First-principles data

isolated nickel adatom on the (111) surface of copper subjected to 1.5% tensile biaxial strain by r2SCAN+rVV10 (remark: this method missed its lab check on metal adatoms) → adsorption energy from the free atom (negative if bound) -3.142 eV